First-principles data

Task: estimate the DFT-LDA result for Y3AsS2 (space group P-3m1).
Answer: D(E) averaged from about 0.2 eV below to about 0.2 eV above E_F 0.387 states/eV per atom